Calculated properties

At the MACE-MPA-0 (machine-learned potential) level, titanium gallium boride (TiGaB) [P-6m2, no. 187] (+0.5% biaxial strain in the (0001) plane) shows a lowest zone-center optical phonon frequency (negative if imaginary) of 145.6 cm^-1. According to r²SCAN, the Ta-Ru-Rh-Ga compound TaRuRhGa [F-43m, no. 216] (on the lattice of ZrRuRhGa) has a lowest zone-center optical phonon frequency (negative if imaginary) of 131.7 cm^-1. At the PBEsol level, the Ta-Nb-Mo compound Ta3NbMo2 [P4/mmm, no. 123] shows a lowest zone-center optical phonon frequency (negative if imaginary) of 60.13 cm^-1. According to r²SCAN, Ge2Lu2O7 [C2/m, no. 12] has a lowest zone-center optical phonon frequency (negative if imaginary) of 46.04 cm^-1, a mean clamped-ion dielectric constant of 3.330 and a directionally averaged long-wavelength refractive index of 1.825. At the PBEsol level, Fr2AgSbBr2Cl4 [I4/mmm] shows a lowest zone-center optical phonon frequency (negative if imaginary) of 20.49 cm^-1, a mean clamped-ion dielectric constant of 5.310, a directionally averaged long-wavelength refractive index of 2.304 and a birefringence n_∥ − n_⊥ relative to the optic axis of 0.208. According to PBEsol, zinc indium gallium selenide (Zn3InGaSe6) [R3m, no. 160] has a lowest zone-center optical phonon frequency (negative if imaginary) of 23.73 cm^-1. According to r2SCAN+D3(BJ), SSe [P1, no. 1] (+1.5% biaxial strain in the (010) plane) (remark: doubtful: it relaxed to a cell whose proportions differ from the given one's by over 8%) has a lowest zone-center optical phonon frequency (negative if imaginary) of 65.22 cm^-1. According to PBEsol, BeZnSe2 [Pmn21] has a lowest zone-center optical phonon frequency (negative if imaginary) of 65.34 cm^-1, an isotropic average of the lattice thermal conductivity tensor at 300 K of 18.10 W/(m·K) and a direction-averaged lattice contribution to the thermal conductivity at 300 K with every element isotopically pure of 19.45 W/(m·K). According to PBEsol, the Y-Mn-Zn compound YMn2Zn [R3m, no. 160] has a lowest zone-center optical phonon frequency (negative if imaginary) of 129.7 cm^-1. At the GFN1-xTB (tight binding) level, white tin (Sn) (+1% uniaxial strain along [001]) shows a lowest zone-center optical phonon frequency (negative if imaginary) of -56.63 cm^-1. According to MACE-MPA-0 (machine-learned potential), ZnTa2N4 [Fd-3m] has a lowest zone-center optical phonon frequency (negative if imaginary) of -64.30 cm^-1. At the HISS+SOC level, magnesium cadmium mercury selenide (Mg2CdHgSe4) [I-4, no. 82] shows a lowest zone-center optical phonon frequency (negative if imaginary) of 45.05 cm^-1. At the PBEsol level, gallium aluminum phosphide (Ga7AlP8) [R3m, no. 160] shows a lowest zone-center optical phonon frequency (negative if imaginary) of 39.81 cm^-1, an isotropic average of the lattice thermal conductivity tensor at 300 K of 56.47 W/(m·K), a phonon thermal conductivity κ_ph in the plane normal to c at 300 K of 63.42 W/(m·K), a lattice thermal conductivity in the c direction at 300 K of 42.59 W/(m·K) and a direction-averaged lattice contribution to the thermal conductivity at 300 K with every element isotopically pure of 59.82 W/(m·K). According to r²SCAN, BiNbO4 [Cmc21] (+1.5% uniaxial strain along [010]) has a lowest zone-center optical phonon frequency (negative if imaginary) of -104.6 cm^-1, a mean clamped-ion dielectric constant of 5.859 and a directionally averaged long-wavelength refractive index of 2.420. At the PET-OMat-S (machine-learned potential) level, indium gallium aluminum arsenide (In2Ga2AlAs5) [I-4m2, no. 119] (+1.6% biaxial strain in the (001) plane) shows a lowest zone-center optical phonon frequency (negative if imaginary) of 47.86 cm^-1. At the r²SCAN level, Pb2MgSnSe4 [P2/m] shows a lowest zone-center optical phonon frequency (negative if imaginary) of 32.89 cm^-1. According to PET-OMat-S (machine-learned potential), potassium lithium zinc selenide (KLiZnSe2) [I-4m2, no. 119] has a lowest zone-center optical phonon frequency (negative if imaginary) of 61.95 cm^-1. According to HSE06, SnGe4C [I-4m2] (at 1 GPa) has a lowest zone-center optical phonon frequency (negative if imaginary) of 57.33 cm^-1. According to r²SCAN, scandium indium nitride (ScInN2) [P4/nmm, no. 129] has a lowest zone-center optical phonon frequency (negative if imaginary) of 118.8 cm^-1, an isotropic average of the lattice thermal conductivity tensor at 300 K of 14.28 W/(m·K), a phonon thermal conductivity κ_ph in the plane normal to c at 300 K of 16.08 W/(m·K), a lattice thermal conductivity in the c direction at 300 K of 10.68 W/(m·K) and a direction-averaged lattice contribution to the thermal conductivity at 300 K with every element isotopically pure of 14.30 W/(m·K). At the PET-OMat-S (machine-learned potential) level, the Ta-Mo compound Ta3Mo2 [I4/mmm, no. 139] shows a lowest zone-center optical phonon frequency (negative if imaginary) of 67.91 cm^-1. According to r²SCAN, RuIn3 [P42/mnm] (+1.6% uniaxial strain along [110]) has a lowest zone-center optical phonon frequency (negative if imaginary) of 49.47 cm^-1. According to HSE06, CdMg2S2Se4Zn3 [P1, no. 1] (-4.5% biaxial strain in the (100) plane, other dimensions held) has a lowest zone-center optical phonon frequency (negative if imaginary) of 43.04 cm^-1. According to LDA, orthorhombic Sb2Se3 [Pnma] (-3% biaxial strain in the (100) plane) has a lowest zone-center optical phonon frequency (negative if imaginary) of 10.41 cm^-1. At the r²SCAN level, LaLuV2O8 [I-4m2] shows a lowest zone-center optical phonon frequency (negative if imaginary) of 76.54 cm^-1, a mean clamped-ion dielectric constant of 4.037, a directionally averaged long-wavelength refractive index of 2.009 and a birefringence n_∥ − n_⊥ relative to the optic axis of 0.190.